Computed values

formula; symmetry; case; theory; result
InGa₂AsSb₂; Cm, No. 8; -; PET-OMat-S (machine-learned potential); Debye temperature (elastic) 234.6 K
SnGe₅; P4̄m2, No. 115; P_Ge (site 3 of 6), 1-in-20 replacement; r2SCAN+rVV10; energy of substitution 0.62 eV
BaRh₂GeP(100); I4mm, No. 107; 8.0 Å thick film; r²SCAN; calculated band gap 0.00 eV
LaNiSnSi(001); Cmcm, No. 63; 6.5 Å thick film; PBEsol; work function Φ 3.96 eV
Ni₂CuIn(100); I4̄m2, No. 119; 3.7 Å thick film; LDA; D(E) averaged from about 0.2 eV below to about 0.2 eV above E_F 1.221 states/eV per atom
SrLaRu₂Si₂; P4mm, No. 99; V_Si⁰ (site 2 of 2), 24-atom supercell, elemental reference states; r2SCAN+SOC; formation enthalpy 3.74 eV
Ir; C2/m, No. 12; Nᵢ⁰, 27-atom host supercell; optB88-vdW; D(E) averaged from about 0.4 eV below to about 0.4 eV above E_F 1.008 states/eV per atom
Ag₃AuAl₄S₂Te₆; P1, No. 1; -; PET-OMAD-S+D3(BJ) (machine-learned potential); Debye temperature (elastic) 196.8 K